Calculated properties

crystal & functional & remark & E$_{seg}$ relative to the same defect in bulk Al$_3$Sc (negative = bound) [eV] \\
\hline
diffusion of the interstitial B along the Σ11 (113)[1-10] symmetric tilt grain boundary in L12 Al3Sc & DFT (PBEsol) & not checked against measurements & -1.48 \\